Simulation summary

Crystal & Space group & System & Functional & Remark & log10 of the equilibrium concentration of dissolved He in atoms per host atom at 100 °C & log10 of the equilibrium concentration of dissolved He in atoms per host atom at 400 °C & log10 of the equilibrium concentration of dissolved He in atoms per host atom at 800 °C \\
\hline
NbAl$_{3}$ & I4/mmm & interstitial He atom, at 1 bar He, assuming no compound formation & RPBE on rescaled r²SCAN geometries & not checked against measurements & -59.0 & -35.7 & -24.9 \\
Ti$_{2}$N & P4$_{2}$/mnm & interstitial He atom, at 1 bar He, assuming no compound formation & PBEsol on rescaled r²SCAN geometries & not checked against measurements & -45.4 & -27.7 & -19.5 \\